tetragonal LaIr2Zn2B (P4/mmm, tetragonal) was studied in DFT-r2SCAN, where its density of states within about 0.2 eV of the Fermi level equals 0.211 states/eV per atom, its Drude plasma energy (mean over directions) equals 2.791 eV, its Drude plasma energy (in the basal plane) equals 2.652 eV, its Drude plasma energy (along c) equals 3.049 eV, its resistivity times mean free path, ρλ (mean over directions) equals 33.89 10⁻¹⁶ Ω m² and its resistivity times mean free path, ρλ (in the basal plane) equals 36.16 10⁻¹⁶ Ω m².